* NiTe, (11-20) film, about 8 Å thick: PBE density of states within about 0.2 eV of the Fermi level 0.641 states/eV per atom
* cubic Al3Ag (Pm-3m): PBE density of states within about 0.2 eV of the Fermi level 0.341 states/eV per atom, mean Fermi velocity 12.94 10⁵ m/s
* LaNi2As2 (I4/mmm), (101) surface, 7.6 Å film: PBEsol density of states within about 0.2 eV of the Fermi level 0.828 states/eV per atom
* AlSb, slab model of the (100) surface, approximately 14 Å thick, with As on the outermost Sb sites: PW91 (remark: doubtful) density of states within about 0.2 eV of the Fermi level 0.417 states/eV per atom
* monoclinic ordered W0.5Mo0.5Si2 (100) surface (C2/m), d_slab = 15.8 Å: r2SCAN density of states within about 0.2 eV of the Fermi level 0.215 states/eV per atom
* rhombohedral ordered Hf0.75Zr0.25N (R-3m): PBE density of states within about 0.2 eV of the Fermi level 0.297 states/eV per atom
* orthorhombic ordered PtGe0.5Si0.5 (100) surface (Pmn21), d_slab = 7.3 Å: PBEsol density of states within about 0.2 eV of the Fermi level 0.410 states/eV per atom
* In, slab model of the (110) surface, ≈15-Å-thick layer: r2SCAN density of states within about 0.2 eV of the Fermi level 0.388 states/eV per atom